First-principles data

Calculations on the reaction Al(SCH3)* + 2 F* → AlF2(SCH3)(g) at the added Al atom (originally bonded to 5 F) on alpha-AlF3 (01-12) slab with one surplus AlF3 formula unit on the surface (1.92 nm² supercell) with RPBE//r2SCAN+rVV10 (remark: not checked against measurements) yield an energy to desorb the etch product of 1.65 eV. Calculations on the reaction HfH* + 3 Cl* → Hf vacancy + HfHCl3(g) at a top Hf atom (originally bonded to 4 O and 3 Cl) on chlorinated m-HfO2(-111) with 9.2 Cl/nm² (1.31 nm² supercell) with r2SCAN+rVV10 (remark: not checked against measurements; includes the strain of a crowded layer; may include a rearrangement of the surface) yield an energy to desorb the etch product of 2.78 eV. With r2SCAN+rVV10, we obtain for the reaction Al(hfac)3* + 3 H* (on O) → Al vacancy holding 3 H + Al(hfac)3(g) at a top Al atom (originally bonded to 3 O) on bare alpha-Al2O3(0001) (1.37 nm² supercell) (remark: not checked against measurements; a state may be metastable; crowded by its periodic images) an energy to desorb the etch product of 4.84 eV.